Formula  Space group  Functional  Result
marcasite-type NaO2  -  r²SCAN  E(VB) − E(VB−1) in the spin channel of the valence-band maximum 0.00 eV
intermetallic Ba3Mg2Au4Ga2  P-3m1, #164  r²SCAN  colour parameter L* 85; a* -2; CIELAB b* -2; CIELAB chroma C* 4
C11H21N3  Cc, #9  r2SCAN+rVV10  mh* (∥ b) 14 m₀; hole mass 9° off the c-axis 16 m₀
lithium lanthanum germanide Li8La7Ge10  Cmmm, #65  r²SCAN  nearest-neighbour Ge–Ge distance 2.51 angstrom; nearest-neighbour Li–Li distance 2.63 angstrom; nearest-neighbour bond length d(Li–Ge) 2.64 angstrom; nearest-neighbour bond length d(La–Ge) 3.19 angstrom; nearest-neighbour bond length d(Li–La) 3.19 angstrom